DFT results

Compound  Space group  Functional  Formation energy [eV per atom]
Ca2HgCdMo4O16  P-4  r2SCAN+rVV10  -2.30
PbLu15W7TcO48  P1  r2SCANh  -3.12
Hf3TaTl2B6  P3m1  r²SCAN  -0.69
Tl4Au3Te4  C2/m  r2SCAN+rVV10  -0.18
Sr3Al10Si2  C2/m  r²SCAN  -0.26
Cu2InAlSe2S2  P1  r²SCAN  -0.72
YPb2Ge  Cmcm  r²SCAN  -0.38
Pt2FeGa  I4/mmm  r²SCAN  -0.47
ScRu2B2  Fddd  r²SCAN  -0.53
MoS  P6_3/m  r2SCAN+D4  -0.60
Zr7Ta2N9  Fm-3m  r²SCAN  -1.73
ZrCuAs2  P4/nmm  r²SCAN  -0.68
Y2Mo3O12  Pbcn  r²SCAN  -2.67
YTiNb26V26C54  P-3m1  GGA-PBEsol  -0.52
CuTiTeO6  C2  r²SCAN  -1.65
RbHf2Ti3C4O2  P-3m1  r²SCAN  -1.57
Ti5SiSb3  Cmcm  r²SCAN  -0.50
Ta3W13SnSb  I4mm  r²SCAN  0.01
Li2CaBr4  I4/mmm  r2SCAN+rVV10  -1.94
KNb3O8  Pmmn  HSE  -2.72
Re3B4  P6_3/mmc  r²SCAN  -0.41
Co2Zn2B  C2/m  LDA  -0.21
Ni10Co5O16  R-3m  r2SCAN+U  -1.20
ScTiAl4  F-43m  r²SCAN  -0.45